With DD-r2SCAN, we obtain for the aluminum–nitrogen complex (Al_Ti–N_O) in anatase (TiO2) (most stable geometry for each charge state) (remark: the supercell may bias an open shell's anisotropy; not checked against measurements) a dΔE_f/dε for (001) in-plane biaxial strain (positive in tension), q = +1, εF = 0 at the VBM of 19 meV/%, a strain derivative of the defect formation energy for uniaxial stress along [100] (tensile strain positive), charge state +1, EF at the VBM, minimum over defect orientations of -61 meV/% and a max ∂E_form/∂ε for [100] uniaxial stress, tension positive, maximum taken over orientations, charge state q = +1, εF = VBM of 76 meV/%.

Calculations on cyclo[C(C(C)(CH3))CHCC(C)CHCH]_ad + O_ad → cyclo[C(C(C)(CH2))CHCC(C)CHCH]_ad + OH_ad on the (10-11) surface of Ru with RPBE//rev-vdW-DF2 (remark: not checked against measurements) yield a ΔrE for separately adsorbed species of 0.94 eV.